{"compound": "Sc3SnO(201)", "space_group": "P4/mbm", "method": "r2SCAN", "work function [eV]": 3.9}
{"compound": "Fe3Co2(01-18)", "space_group": "R-3m", "method": "r2SCAN", "work function [eV]": 4.5}
{"compound": "Ta2N3(101)", "space_group": "P21/m", "method": "r2SCAN", "work function [eV]": 5.2}
{"compound": "Nb4GaB(102)", "space_group": "P4/mcc", "method": "r2SCAN", "work function [eV]": 4.1}
{"compound": "GdMnAl4(001)", "space_group": "Pmma", "method": "r2SCAN", "work function [eV]": 3.6}
{"compound": "beta-DyAl3(0001)", "method": "PBEsol", "work function [eV]": 4.1}
{"compound": "Sr3Au4Ga4(103)", "space_group": "Immm", "method": "r2SCAN", "work function [eV]": 2.9}
{"compound": "Sc5SbTe5(010)", "space_group": "C2/m", "method": "r2SCAN+rVV10", "work function [eV]": 3.8}
{"compound": "Sc2HfN(105)", "space_group": "Immm", "method": "r2SCAN+rVV10", "work function [eV]": 3.0}
{"compound": "TlSnTe2(0001)", "space_group": "P-3m1", "method": "r2SCAN+rVV10", "work function [eV]": 3.8}
{"compound": "TaNb", "space_group": "Cmmm", "system": "(113) surface", "method": "r2SCAN", "work function [eV]": 3.9}
{"compound": "Zr4GaC2(10-11)", "space_group": "P63/mmc", "method": "r2SCAN", "work function [eV]": 3.3}
{"compound": "HfNb2Re(103)", "space_group": "Immm", "method": "r2SCAN", "work function [eV]": 3.6}
{"compound": "ThCr2Si2-type YIr2Si2(001)", "method": "PBEsol", "work function [eV]": 2.9}
{"compound": "Nb4MoSn2Si(100)", "space_group": "I4/mcm", "method": "r2SCAN", "work function [eV]": 4.3}
{"compound": "Cu3BS4(102)", "space_group": "I-42m", "method": "r2SCAN", "work function [eV]": 5.9}
{"compound": "La2SnTe(10-14)", "space_group": "R-3m", "method": "r2SCAN+rVV10", "work function [eV]": 3.7}
{"compound": "Li3LaPd2", "space_group": "P6/mmm", "system": "(10-13) surface", "method": "r2SCAN", "work function [eV]": 3.0}
{"compound": "Ti2TaMo2(001)", "space_group": "I4/mmm", "method": "r2SCAN", "work function [eV]": 3.3}
{"compound": "SrAuIn2(112)", "space_group": "Cmcm", "method": "r2SCAN", "work function [eV]": 3.5}
{"compound": "LuOsB2(101)", "space_group": "Pnma", "method": "r2SCAN", "work function [eV]": 2.8}
{"compound": "Sc2AgS(101)", "space_group": "Cmcm", "method": "r2SCAN", "work function [eV]": 3.4}
{"compound": "Sr7Bi3O2(110)", "space_group": "I4/mmm", "method": "r2SCAN", "work function [eV]": 2.4}
{"compound": "Y2BiO2(103)", "space_group": "I4/mmm", "method": "r2SCAN+rVV10", "work function [eV]": 3.6}